Computed values

Task: estimate the SevenNet-l3i5+D3(BJ) (machine-learned potential) result for In2 N1 P1 (space group Pmc2_1) (-2% axial strain in the [100] direction).
Answer: strain energy 1.699 meV per atom and uniaxial stress σ (positive in tension) -1.362 GPa

Q: What does WC give for L12 TiPd3 (space group Pm-3m) (remark: doubtful)?
A: The DOS near EF (about ±0.2 eV) is 0.325 states/eV per atom.

Q: What does PET-OMat-S (machine-learned potential) give for HgZnTe2 (space group P-4m2) (-3% uniaxial strain along [001])?
A: The lowest zone-centre optic mode frequency (negative when imaginary) is 31.16 cm⁻¹.

Task: estimate the GGA-PBE result for C1 Hf3 N2 (space group P-3m1) (+1.6% isotropic strain within the (0001) plane).
Answer: theoretical band gap Eg 0.0 eV

Q: What does PET-OMat-S (machine-learned potential) give for DyFePt4 intermetallic (space group P-6m2)?
A: The formation energy is -0.6 eV/atom.

Q: What does WC give for Hf1 O8 Si1 Zr2 (space group I-4) (under 15 GPa pressure) (remark: doubtful)?
A: The electron effective mass is 1.34 m₀.

Task: estimate the HSE06 result for a 2D slab of ordered Zr0.5Ti0.5SnS4 (in-plane εxx = εyy = +3%).
Answer: IP 7.3 eV

Q: What does SCAN give for CsCl-type CaPd (space group Pm-3m)?
A: The formation energy is -0.7 eV/atom.